Calculated properties

Q: What does DFT (r2SCAN) give for an H atom (neighbours In at 1.83 Å (which has 5 O), In at 1.96 Å (5 O); nearest O at 2.52 and 2.53 Å) at an O vacancy holding one H (charge -1; as H on metal; the missing O was bonded to 3 In; nearest metals In at 1.4 Å, In at 1.9 Å, In at 2.3 Å, In at 3.1 Å and In at 3.8 Å) in In2O3 with an amorphous structure (remark: such values missed their lab check, which had only other elements; a learned potential made the glass; metals trap two of the electrons, and in HSE06 such forms are almost never as stable as charge +1)?
A: The ²H quadrupole coupling C_Q (eQV_zz/h) is 0.063 MHz and the EFG tensor asymmetry is 0.23.

Q: What does CCSD(T)//ωB97X-D3(BJ) give for the gas-phase electron-impact dissociative ionization Ga(PH3) + e⁻ → Ga⁺ + PH3 + 2e⁻ (remark: not checked against measurements)?
A: The thermodynamic threshold energy at 0 K is 6.13 eV.

Task: estimate the ωB97M-V//ωB97X-D3(BJ) result for elimination of a neutral Rh atom from gaseous Rh(NO)⁻ to form NO⁻ (remark: not checked against measurements; unsure, as CCSD(T) disagrees; a ground state's spin is unsure; an atom's spin-orbit lowering may be too small).
Answer: D(0 K) 2.88 eV

Q: What does HSE06 on r2SCAN geometries give for Cu migration by the vacancy mechanism in TaC in Fm-3m (on C's site, paired with a vacancy of C) (remark: not checked against measurements; a hybrid on so coarse a k-mesh is unreliable in a metal; activation energies built on it missed their lab check)?
A: The migration barrier in all three dimensions is 2.90 eV.

Task: estimate the ωB97M-V//ωB97X-D3(BJ) result for an intermediate of the gas-phase silylation Pt(CH3)2(cod) + SiH4 → Pt(SiH3)(CH3)(cod) + CH4 (singlet, whose only reacting bonds are the old Pt-C and the new Pt-Si; cod: 1,5-cyclooctadiene) (remark: not checked against measurements).
Answer: H − H(separated reactants) at 298 K 5.4 kJ mol⁻¹

Q: What does ωB97X-D3(BJ) give for gaseous Hf(OMe)4⁻ (doublet, anion of: tetramethoxohafnium) (remark: the ion is at best metastable)?
A: The zero-point vibrational energy is 4.450 eV.

Q: What does r2SCAN+rVV10 give for initially clean Ge(100)-p(2×2) with buckled dimers after adsorption of 3.1 H atoms per nm² (lateral cell area of 1.28 nm²) (remark: this method missed its lab check on level shifts)?
A: The VBM position of the slab on the absolute vacuum scale is -4.97 eV and the LUMO energy of the slab with respect to the vacuum level is -4.40 eV.

Q: What does HSE06-D3(BJ)//r2SCAN+rVV10 give for the etch step (*O)SiF3 + HCl(g) → *OH + SiClF3(g) (HCl breaking the last Si-O back bond) on low-cristobalite SiO2(101) carrying 4.9 single silanol (≡Si–OH) sites per nm² (periodic slab with a lateral area of 1.63 nm²) (remark: r2SCAN+rVV10 missed its lab check on barriers)?
A: The Ea (from the adsorbed state) is 1.23 eV, the energy of the transition state with respect to the infinitely separated reactants is 0.82 eV and the E(TS) − E(adsorbed products) is 0.62 eV.

Q: What does DD-RSH-CAM give for Al on B's site in h-BN in P63/mmc (remark: the carriers may be the host's own)?
A: The (+/0) donor level above the valence band is 0.65 eV, the (+/0) donor level below the conduction band is 6.08 eV, the (0/2-) transition level above the valence band is 5.96 eV and the (0/2-) transition level below the conduction band is 0.77 eV.

Q: What does ωB97M-V/SMD//B3LYP-D4 give for HF attack on a Ga(OH)2(H2O)-NH2 cluster representing GaN with Ga–N bond rupture in aqueous medium (with 3 extra explicit water molecules and 1 M etchant, route where the new group first attaches to the metal) (remark: this method missed its lab check; the metal has fewer neighbors than in many solids, so may react far more easily than its film; the metal may hold too few waters; ωB97M-V's barriers on metals are below measured ones)?
A: The in vacuo electronic energy contribution to the free energy of activation at 25 °C is 21.9 kJ mol⁻¹, the continuum solvation contribution to the Gibbs energy of activation at 25 °C is 23.9 kJ mol⁻¹, the zero-point energy contribution to the Gibbs free energy of activation at 25 °C is -5.9 kJ mol⁻¹, the ΔH‡_thermal (25 °C, excl. ZPE) is -1.0 kJ mol⁻¹ and the −TΔS‡ at 25 °C is 2.4 kJ mol⁻¹.

Q: What does r2SCAN with semicore states give for an O atom (bonded to 1 In and 3 Zn at 1.94 to 2.13 Å) in amorphous In-Ga-Zn oxide (In:Ga:Zn = 2:1:3) (defect-free, quenched sample 2) (remark: such values missed their lab check; a learned potential made the glass)?
A: The C_Q(¹⁷O) is 1.70 MHz.

Q: What does r2SCAN+rVV10//rev-vdW-DF2 give for the reaction CH2CH* → CH2C* + H* on Al-terminated Al3Ta(110) (remark: not checked against measurements)?
A: The reaction energy with each species adsorbed separately is 0.43 eV.

Q: What does detailed balance with unit sticking on rev-vdW-DF2 give for SiI(CH3)3 on the (111) surface of copper (remark: this method missed its lab check on binding energies)?
A: The log10 of the desorption rate constant in s⁻¹ at 200 °C is 9.6, the log10 of the desorption rate constant in s⁻¹ at 300 °C is 10.6 and the log10 of the desorption rate constant in s⁻¹ at 400 °C is 11.4.

Q: What does r2SCAN+rVV10//rev-vdW-DF2 give for the reaction cyclo[C(CH2CH3)CH2CH2CH2CH2CH]* → cyclo[C(CH2CH3)CH2CH2CH2CHCH]* + H* on Ru(0001) (remark: the same calculation in rev-vdW-DF2 missed its lab check)?
A: The energy barrier for the surface reaction from the adsorbed initial state is 0.12 eV and the Ea,app (from the gas-phase reactant) is -1.81 eV.

Task: estimate the TASK on r2SCAN geometries result for GaN (space group P63mc) doped with 2.7×10²¹ cm⁻³ O (6.25% of the N sublattice) (neutral dopants arranged periodically, fixed undoped r2SCAN cell, without spin-orbit interaction) (remark: not checked against measurements).
Answer: band velocity at the Fermi surface normalized to the undoped band's (corrected for the dopant array's band folding) 1.04, retained spectral weight (unfolded band, Fermi surface) 82 %, projection of the band onto O atoms at the Fermi surface 8.8 % and fraction of the band on the replaced host atom prior to doping, at the Fermi surface 4.0 %

Q: What does PBE0-D3(BJ) give for the gas-phase reaction CaEt2 → CaEt + Et (remark: not checked against measurements)?
A: The DH_298 (bond dissociation enthalpy) is 167.7 kJ mol⁻¹ and the entropy of reaction, ΔS_rxn (T = 298 K, P = 1 bar) is 159 J/(mol K).

Q: What does DFT (r2SCAN) give for the O-site Cl dopant in a-InGaZnO4 (3 K/ps quench) (remark: a learned potential made the glass; not checked against measurements; some of its traps are shallow in r2SCAN, and may ionise in a larger cell)?
A: The σ of ε(+1/-1) over sites is 0.10 eV.

Q: What does optB88-vdW//rev-vdW-DF2 give for the reaction CH3CH(CH2)NC(CH3)NCH(CH3)CH3* + O* → CH3CH(CH)NC(CH3)NCH(CH3)CH3* + OH* on the Co(0001) surface (remark: not checked against measurements)?
A: The reaction energy with each species adsorbed separately is 0.21 eV.

Q: What does r2SCAN+rVV10 give for the reaction C2H5* → H* + C2H4(g) (β-hydride elimination; the group's β H atom goes to a surface P atom that is bonded to its site) at two bonded surface atoms (In-C2H5 and bare P) on otherwise clean InP(110) surface (1.47 nm² slab cell) (remark: not checked against measurements; the reference surface relaxed to a lower form)?
A: The E_rxn to fully separated products is 0.74 eV, the ΔE_rxn (adsorbed products, before desorption) is 0.49 eV and the product desorption energy is 0.25 eV.

Q: What does r2SCAN with spin–orbit coupling give for YNiGa2 in Cmcm (r2SCAN structure, axes a < c < b)?
A: The Sharvin conductance per unit area through the (001) plane is 0.305 ×10¹⁵ S/m², the Sharvin conductance per unit area through the (100) plane is 0.536 ×10¹⁵ S/m², the Sharvin conductance per unit area through the (010) plane is 0.333 ×10¹⁵ S/m², the Sharvin conductance per unit area through the (110) plane is 0.520 ×10¹⁵ S/m², the Sharvin conductance per unit area through the (101) plane is 0.496 ×10¹⁵ S/m² and the Sharvin conductance per unit area through the (011) plane is 0.357 ×10¹⁵ S/m².

Q: What does r2SCAN with HSE06 band edges give for Fe on Al's site in ScAl7N8 in Cm (an ordered alloy, on the 2a site with 4 N neighbours at a mean 1.91 Å) (remark: a charge may not be stable; the carriers may be the host's own; this method missed its lab check)?
A: The max. stable charge state q is 3 e.

Task: estimate the transition-state theory with Eckart tunneling on ωB97M-V//ωB97X-D3(BJ) result for the abstraction reaction Zn(CH3)2 + OH → Zn(CH2)(CH3) + H2O in the gas phase (remark: overstated, as the saddle lies below the reactants).
Answer: log10 of the per-collision reaction probability at 100 °C in the high-pressure limit -1.1, log10 of the per-collision reaction probability at 200 °C in the high-pressure limit -1.4, log10 of the per-collision reaction probability at 300 °C in the high-pressure limit -1.6 and log10 of the per-collision reaction probability at 400 °C in the high-pressure limit -1.7

Task: estimate the r2SCAN+rVV10 result for wurtzite-structure AlN containing 12.5 at.% boron and 12.5 at.% lanthanum relative to total cations (fully relaxed, single Al36B6La6N48 SQS, single domain).
Answer: clamped-ion piezoelectric coefficient e33 -0.54 C/m², e33^int 2.19 C/m² and clamped-ion elastic stiffness C33 415 GPa

Task: estimate the B3LYP-D4/C-PCM result for the fourth transition state in the aqueous cleavage of the Si-N bond of Si(OH)-NH at a corner of the cage Si4(NH)6, whose other corners bear H (a cluster model of silicon nitride) by water (helped by H3PO4) (3 further explicit waters, etchant at 1 mol/L, associative path; at this point: 2 H transfers).
Answer: d(Si–N) for the bond to the leaving group 2.077 Å and imaginary frequency (absolute value) 302 cm-1